Calculated properties

Formula & Symmetry & Case & experiment & Functional & Remark & Result \\
\hline
monoclinic As2 Ti5 & C2/m & - & - & r2SCAN+rVV10 & - & theoretical band gap 0.0 eV \\
orthorhombic F4 Fe1 Pd1 & Cmmm & - & - & r2SCAN+U & - & formation energy -2.0 eV per atom \\
YMg3AsP2 & P21/m & - & - & r2SCAN+rVV10 & - & density 3.40 g/cm³; energy above competing phases 33 meV/atom; cohesive energy 3.92 eV/atom; states at Fermi level 0.02 per eV per atom \\
Fe3O4 & C2/m & - & - & r2SCAN+U & - & gain of the lowest order found, collinear or not, over the try's own 14.3 meV per magnetic atom; gain of a non-collinear order with the crystal held 14.9 meV per magnetic atom; angle between the nearest spins that lie on no one line 7 °; gain of a non-collinear order over the lowest collinear one 14.3 meV per magnetic atom; gain of a non-coplanar order over the lowest flat or collinear one 0.0 meV per magnetic atom; lead of the lowest order, collinear or not, over parallel spins 189 meV per magnetic atom \\
monoclinic Si1 Te3 & P2$_{1}$/c & - & - & r2SCAN+rVV10 & - & density 4.91 g/cm³; energy above competing phases 18 meV/atom; cohesive energy 3.13 eV/atom \\
orthorhombic lithium metaborate & Pca2$_{1}$ & - & LiBO2 (P21/c): density 2.18 g/cm³ & r2SCAN & - & density 2.89 g/cm³; energy above competing phases -25 meV/atom; cohesive energy 5.92 eV/atom \\
monoclinic O4 Se1 Te1 & P2$_{1}$ & - & - & HSE06 & - & theoretical band gap 4.5 eV \\
tetragonal O8 Pb1 Se2 Sr1 & I$\bar{4}$ & - & - & diffusion Monte Carlo on cohesion (with LDA's fixed nodes) & - & cohesive energy by diffusion Monte Carlo 4.12 eV per atom \\
monoclinic thionyl dichloride & P2$_{1}$/c & - & - & HSE06+D3 & - & theoretical band gap 5.1 eV \\
ZnSn2SiO5 & P-1 & - & - & r2SCAN+rVV10 & - & density 4.68 g/cm³; energy above competing phases 125 meV/atom; cohesive energy 5.00 eV/atom \\
tetragonal Ag2 In1 Sc1 Te4(102) slab & I$\bar{4}$ & - & - & r2SCAN & - & surface energy 0.3 J/m² \\
hexagonal Cu1 Lu1 O3(11$\bar{2}$1) slab & P6$_{1}$22 & - & - & r2SCAN+U & may be polar & surface energy 1.1 J/m² \\
triclinic O4 Se2 Te1 Zn3 & P1 & - & - & r2SCAN+rVV10 & - & volume 17 Å³ per atom \\
tetragonal Ag1 As4 Ge2 Tl1 & I$\bar{4}$ & - & - & r2SCAN+rVV10 & - & volume 25 Å³ per atom \\
zinc-blende InAs & F-43m & - & - & r2SCAN & - & magnetic moment 0.0 μB per atom \\
tetragonal Al2 Mn1 Sn1 & P4/nmm & - & - & r2SCAN & - & largest atomic moment 3.31 μB; magnetisation 0.00 T; size of the spin polarisation at Fermi level 0.00 %; lead of parallel spins over the best other order -91 meV per magnetic atom \\
GeTaWS7 & Pm & - & - & r2SCAN+rVV10 & - & density 5.18 g/cm³; energy above competing phases 137 meV/atom; cohesive energy 4.88 eV/atom; states at Fermi level 0.16 per eV per atom \\
cubic Fe4 Mg1 Zr1 & F$\bar{4}$3m & - & - & PBEsol & - & density 7.11 g/cm³; energy above competing phases -1 meV/atom; states at Fermi level 0.76 per eV per atom \\
CuNi4O5 & I4/m & - & - & r2SCAN+U & - & magnetic moment 0.0 μB per atom \\
monoclinic As1 N3 O1 Zn3 & Cm & - & - & r2SCAN & - & shear modulus 73 GPa; Young's modulus 189 GPa \\
monoclinic Ge1 Mo1 O4 & Cc & - & - & r2SCAN & - & volume 10 Å³ per atom \\
beta′-As2Te3 & P21/m & - & - & r2SCAN+D4 & - & shear modulus 18 GPa; Young's modulus 44 GPa \\
ScTi15N16S8 & P3m1 & - & - & r2SCAN & - & formation energy -1.6 eV per atom \\
scheelite-type scandium vanadate & I4$_{1}$/a & - & - & DD-r2SCANH & - & excess of the least direct gap over the band gap by DD-r2SCANH 0.00 eV \\
hexagonal B1 C8 Rb1 & P$\bar{6}$2m & - & - & r2SCAN+rVV10 & - & density 2.30 g/cm³; energy above competing phases 5 meV/atom; cohesive energy 6.98 eV/atom \\
SrBr2 & P42/mnm & - & SrBr2 (P4/n): cohesive energy 263.6 kcal/mol & diffusion Monte Carlo on cohesion (with LDA's fixed nodes) & - & cohesive energy by diffusion Monte Carlo 3.92 eV per atom \\
tetragonal La1 N2 Ti1 & P4/nmm & double counting: following, bands: r2scan, kelvin: 600 & - & r2SCAN+DMFT at 600 K, paramagnetic & - & paramagnet's gap by DMFT 0.0 eV; mass enhancement by DMFT 1.00; electronic heat capacity coefficient γ by DMFT, per formula unit 2.3 mJ/(mol K²); paramagnet's largest lasting local moment along one axis by DMFT 0.00 μB; largest instantaneous local moment along one axis by DMFT 1.33 μB \\
monoclinic Ga3 Se4 & C2/m & - & - & r2SCAN+rVV10 & - & theoretical band gap 1.1 eV \\
triclinic In1 Re1 S3 & P$\bar{1}$ & - & - & r2SCAN+rVV10 & - & energy above competing phases 22 meV/atom \\
Sr4SnO5 & P21 & - & - & r2SCAN & - & density 5.31 g/cm³; energy above competing phases 46 meV/atom; cohesive energy 5.13 eV/atom \\
tetragonal Co4 Pt3 Rh1 & P4/mmm & - & - & r2SCAN & - & volume 13 Å³ per atom \\
tetragonal Bi2 O5 Tc1 & P4/ncc & - & - & r2SCAN+rVV10 & - & formation energy -1.4 eV per atom \\